DFT results

Q: What does DFT-PBEsol give for tetragonal LaNb2Ge2 (I4/mmm)?
A: The rise of the highest Raman-active line for 1% of linear compression is 11.9 cm⁻¹.

Q: What does DFT (r2SCAN) give for cubic Ca3Ir4Ge4 (I-43m)?
A: The rise of the highest Raman-active line for 1% of linear compression is 22.1 cm⁻¹.